First-principles data

Task: estimate the DD-PBE0 on HSE06 geometries result for a complex of antisite Ga on the As sublattice and the As vacancy in gallium arsenide (GaAs) (charge +2, spin 1/2, about Cs symmetry, nucleus: As with 4 Ga at 2.44 to 2.47 Å, 3.99 Å from the atom with the most spin, mean of 2 alike) (remark: probably depends on the cell's size).
Answer: ⁷⁵As nuclear quadrupole coupling constant 16.6 MHz and Voronoi spin population of the atom 0.067 electrons